First-principles data

| Crystal | Symmetry | Functional | Shear modulus [GPa] | Young's modulus [GPa] |
|---|---|---|---|---|
| cubic RaPo | Fm3̄m, no. 225 | r2SCAN+rVV10 | 15 | 39 |